Calculated properties

Task: estimate the rev-vdW-DF2 result for cubic BaSrZrTiO6 (F-43m) (+1.5% [001] uniaxial strain) (remark: doubtful).
Answer: hole mass (harmonic mean over directions) 1.210 m_e

Q: What does r²SCAN give for cubic NiPt3Si8 (Pm-3m) (+2.4% (110) biaxial strain, out-of-plane dimension fixed) (remark: doubtful: two programs disagree under PBEsol)?
A: The refractive index at 193 nm is 1.994.